Simulation summary

| Compound | System | Theory | Remark | Result |
|---|---|---|---|---|
| adsorbate-free Co(0001) | surface Co atom (bonded to H and 9 Co, and to Si of the adsorbate; 0.1 Å above the adsorbate-free surface's top heavy atom; one of 6 alike) beside intact adsorbed trisilylamine, surface concentration Γ = 1.19 nm⁻² | PBEsol ΔSCF on r2SCAN+rVV10 geometries | its lab check passed, but had no case like this; at best metastable, as a reacted form is lower; about the mean of a spin-split line | ΔBE(Co 2p3/2) vs. the substrate peak 0.01 eV |
| bare CoSi2(111), ending in a Si-Co-Si trilayer | surface Co atom (bonded to 7 Si, and to Al of the adsorbate; 0.5 Å below the adsorbate-free surface's top heavy atom) beside reacted AlMeCl2 (split into AlCl2 (on Co) and CH3 (on Si)), coverage 0.91 per nm² | r2SCAN ΔSCF on r2SCAN+rVV10 geometries | its lab check passed, but had no case like this; other products may be lower | ΔBE(Co 2p3/2) vs. the substrate peak -0.05 eV; initial-state contribution to the substrate-referenced cobalt 2p3/2 binding-energy shift 0.08 eV; Co 2p3/2 final-state shift vs. the substrate line -0.13 eV |